Calculated properties

RhLi$_{7}$ (Fm-3m, no. 225) by PBEsol → mean atomic volume 15.2 Å³/atom